Calculated properties

Calculations on Re3W3Zr2Th (space group P-3m1) with r²SCAN yield an energy of formation of -0.14 eV/atom. Calculations on YCs3As2O6 (space group P-3m1) with HSE06 yield a calculated least direct gap of 4.36 eV. With r²SCAN, we obtain for Cu2SrP2 (space group I4/mmm) a density of 5.53 g/cm³, a cohesive energy of 3.92 eV/atom and a states at Fermi level of 0.209 per eV per atom. Calculations on an Yb3KSi5(010) slab (space group Cmcm) with r2SCAN+rVV10 yield a work function of 1.84 eV.